Compound & Space group & Case & Method & Result & experimental value \\
\hline
Se3Cl2 & P21/c & +2.4% uniaxial strain along [100] & PBE+D3(BJ) & energy relative to the unstrained cell 0.805 meV/atom; uniaxial stress, positive in tension 0.438 GPa & - \\
K$_{2}$NaCl$_{3}$ & P$\bar{3}$m1 & - & HSE06@PBE & computed band gap 6.3 eV & - \\
BaCaRu2O6 & Imm2 & - & LDA & net magnetic moment 0.1 μB per atom & - \\
spinel HgCr$_{2}$S$_{4}$ & - & -2% [001] uniaxial strain & LDA & density of states within about 0.4 eV of the Fermi level 0.112 states/eV per atom; spin polarisation near the Fermi level 30.92 %; largest spin moment on one atom 2.968 μB & unstrained HgCr2S4 (Fd-3m): ordered moment 2.71 μB (for Cr, 4.2 K) \\